Calculated properties

Crystal, System, Method, Remark, Result
reaction Ru(EtCp)(dmpd)* + O* → Ru(cyclo[C(CHCH3)CHCHCHCH])(dmpd)* + OH* on Ru(10-11), "dmpd: 2,4-dimethylpentadienyl", rev-vdW-DF2, -, "d_TS(C-H), breaking bond 1.59 Å; length of the forming H-O bond in the transition state 1.09 Å; abs(ν_imag) at the TS, rigid slab 580 cm⁻¹; Bader charge on the adsorbate in the transition state (net) -0.82 e; ZPE(TS) − ZPE(reactant state) -0.13 eV"
Cl_O in low-density a-InGaZnO4 (4.75 g/cm³), site-averaged value, HSE06 hybrid DFT, "a learned potential made the glass; not checked against measurements; some of its traps are shallow in r2SCAN, and may ionise in a larger cell", charge-state transition level (+/-) under the CBM -0.04 eV
amorphous SiO2 film surface with an areal OH density of 4.1/nm², "reaction O-[C5H13O2Si]* + Ru(EtCp)(dmpd) → O-Ru(EtCp)* + [C5H13O2Si]dmpd (Ru(EtCp)(dmpd) = (2,4-dimethylpentadienyl)(ethylcyclopentadienyl)ruthenium) at a full inhibitor layer of trimethoxy(propyl)silane (bound by Si(nPr)(OMe)3 + H* → SiC5H13O2* + CH4O; 2.8 per nm²), less one molecule per cell,, simulation cell cross-section 1.45 nm²", r²SCAN+rVV10, "not checked against measurements; a higher saddle may lie on the way; from a constrained structure, not a true saddle; one patch of a glass that a learned potential made; the slab has a lower form", "apparent barrier (transition state vs. separated reactants) 2.06 eV; E_TS − E_IS, with the adsorbed state as initial state (IS) 2.98 eV"
GaCl3 adsorbed on silicon (100)-(2×1) terminated with one Cl per dimer atom, "not dissociated, surface concentration 0.85E14 cm-2", rev-vdW-DF2//r²SCAN+rVV10, "not checked against measurements; counts from the monomer, though the vapour can be largely dimers", "energy of adsorption, negative when adsorption is favorable -0.34 eV"
"hydroxylated monoclinic HfO2(-111) surface (2.3 terminal OH/nm², 2.3 bridging OH/nm²)", "C atom (bonded to 3 H and N; one of 6 alike) of intact adsorbed HfCp(NMe2)3, at a coverage of 0.76/nm²", r²SCAN+rVV10, -, minimum C–H bond length 1.09 Å; length of the longest carbon–hydrogen bond 1.11 Å; bonded C–N distance 1.49 Å; vertical offset Δz from the highest non-H atom of the pre-adsorption surface 1.1 Å
HfCl4(ads) on clean Ag(111), "not dissociated, surface concentration 0.87E14 cm-2", vdW-DF2, the same calculation in r2SCAN+rVV10 missed its lab check, "energy of adsorption, negative when adsorption is favorable -0.38 eV"